formula  symmetry  theory  result
HfZr₂N₃  Immm, #71  r2SCAN  n(Hf 5d) per atom summed over filled states 2.3; Hf 5d-band center vs. E_F (occupied states) -4.84 eV; n(Zr 4d) per atom summed over filled states 2.5; Zr 4d-band center vs. E_F (occupied states) -4.23 eV; n(N 2p) per atom summed over filled states 4.1; N 2p-band center vs. E_F (occupied states) -5.53 eV
monoclinic cobalt diantimonide  -  r2SCAN  reflectance at 450 nm 58 %; reflectance at 550 nm 55 %; reflectance at 633 nm 54 %; reflectance at 650 nm 54 %
Ca₆Pb₂NH  Fm3̄m, #225  r2SCAN  calculated direct gap E_g^dir 0.79 eV; bandgap calculated with spin–orbit coupling (SOC) 0.53 eV
Cs₂RbPa₂O₇  I4/mmm, #139  r2SCAN  ΔH_f -2.94 eV atom⁻¹